Computed values

Q: What does DD-PBE0 on HSE06 geometries give for the Te–vacancy pair in diamond cubic Si (charge +1, spin 1/2, about Cs symmetry, nucleus: Si with 3 Si at 2.34 Å, with the most spin) (remark: the isotropic part lacks core polarization)?
A: The ²⁹Si isotropic hyperfine coupling constant is -249 MHz and the anisotropic HF interaction constant b for ²⁹Si (defined by A∥ = a + 2b) is -51.6 MHz.

Task: estimate the DD-PBE0 on HSE06 geometries result for a Si vacancy paired with a C antisite on the Si site in 4H-SiC (4H polytype, charge -3, spin 1/2, on the hexagonal site of Si and the quasi-cubic site of Si, about Cs symmetry, nucleus: Si with 4 C at 1.86 to 1.92 Å, 1.88 Å from the atom with the most spin, mean of 2 alike) (remark: the isotropic part lacks core polarization).
Answer: ²⁹Si isotropic hyperfine coupling constant 35.3 MHz and anisotropic HF interaction constant b for ²⁹Si (defined by A∥ = a + 2b) 1.05 MHz